First-principles data

AM05 gives the (11-20) surface of CoPt2Cu [R3m] (8.0 Å film) a DOS within ~0.2 eV of E_F of 1.130 states/eV per atom and a max. atomic spin moment m_s of 2.010 Bohr magnetons.
DFT-PBEsol gives Hf2GaC [R-3m, No. 166] a DOS within ~0.2 eV of E_F of 0.279 states/eV per atom, a Fermi velocity averaged over the Fermi surface of 6.294 10⁵ m/s, a Hill-averaged shear modulus G_H of 100.2 GPa, an aggregate Young's modulus Y (VRH) of 245.0 GPa, an elastic stiffness constant C11 of 315.0 GPa and an elastic stiffness constant C12 of 70.32 GPa.
DFT-PBEsol gives the Sc3GeS2 (001) surface [Immm, No. 71] (11.2 Å film) a DOS within ~0.2 eV of E_F of 0.396 states/eV per atom.
v2-sregTM gives the (010) surface of Ca3Al2Si2 [Immm] (11.1 Å film) a DOS within ~0.2 eV of E_F of 0.412 states/eV per atom.